When the reaction Ru(MeCp)2(g) + 6 N2H4(g) → Ru(s) + 12 HCN(g) + 13 H2(g) is calculated with ωB97M-V with measured sublimation enthalpies (remark: this method missed its lab check), the reaction enthalpy at 298 K is 10.29 eV.